Simulation summary

r2SCAN run on Ba2In2Sn (C2/m) finished: avg. Bader charge (Ba) = 1.21 e, avg. Bader charge (In) = -0.70 e, avg. Bader charge (Sn) = -1.02 e
r2SCAN run on V12CrGe3 (Pmmm) finished: ρλ product along the least favorable axis = 18.2 ×10⁻¹⁶ Ω m², transport spin polarization = -26 %